Calculated properties

Compound, Case, Functional, Remark, "Core-level Mo 3d5/2 binding energy (from the Fermi level, calibrated to one measured line) [eV]", Core-level Mo 3d5/2 binding-energy shift (relative to the substrate's own line) [eV], Initial-state part of the Mo 3d5/2 shift (relative to the substrate's own line) [eV], Final-state (screening) part of the Mo 3d5/2 shift (relative to the substrate's own line) [eV]
"Mo(110), with half a layer of O in threefold hollows (2×1)", "surface Mo atom (bonded to H, O and 10 Mo; 1.2 Å below the adsorbate-free surface's top heavy atom; one of 2 alike) beside reacted SiHMe3 (split into C3H9Si (on O) and H (on Mo)), coverage 0.89 per nm²", r²SCAN ΔSCF on r²SCAN+rVV10 geometries, "its lab check passed, but had no case like this; other products may be lower", 227.84, -0.05, 0.10, -0.15